First-principles data

baddeleyite-type hafnia, W_Hf–H_i pair, charge -1, spin 1, about C1 symmetry, nucleus: W with 1 H at 1.64 Å and 7 O at 2.01 to 2.67 Å, part of the defect and with the most spin | HSE | spin density integrated over the atom's Voronoi cell 1.473 electrons | PAW-sphere s spin population of the atom 0.086 electrons | spin-up minus spin-down p occupation in the atom's PAW sphere 0.003 electrons | d-orbital spin population in the atom's PAW sphere 1.453 electrons | f-orbital spin population in the atom's PAW sphere 0.001 electrons
4H-silicon carbide, C_Si–C_i pair, 4H polytype, charge -1, spin 1/2, on the quasi-cubic site of Si, about Cs symmetry, nucleus: Si with 4 C at 1.83 to 1.89 Å, 2.67 Å from the atom with the most spin, mean of 2 alike | HSE | spin density integrated over the atom's Voronoi cell 0.032 electrons | PAW-sphere s spin population of the atom 0.006 electrons | spin-up minus spin-down p occupation in the atom's PAW sphere 0.010 electrons | d-orbital spin population in the atom's PAW sphere 0.004 electrons